Simulation summary

* Si(111) surface with each topmost Si atom bonded to one H atom, etch step (*Si)3Si• + HBr(g) → (*Si)3SiBr + H(g) (the dangling bond taking Br from HBr), 1.15 nm² cell: transition-state theory on rev-vdW-DF2//r2SCAN+rVV10 (remark: r2SCAN+rVV10 missed its lab check on barriers; semilocal DFT tends to lower or remove radicals' barriers) log10 of the rate of crossing the barrier in s⁻¹ (from the gas at 1 Torr, per free site, 25 °C) 1.7, log10 of the rate of crossing the barrier in s⁻¹ (from the gas at 1 Torr, per free site, 250 °C) 2.7, log10 of the rate of crossing the barrier in s⁻¹ (from the gas at 1 Torr, per free site, 600 °C) 3.4, log10 of the rate constant of crossing the barrier in s⁻¹ (from the adsorbed state, 25 °C) 5.2, log10 of the rate constant of crossing the barrier in s⁻¹ (from the adsorbed state, 250 °C) 8.9, log10 of the rate constant of crossing the barrier in s⁻¹ (from the adsorbed state, 600 °C) 10.9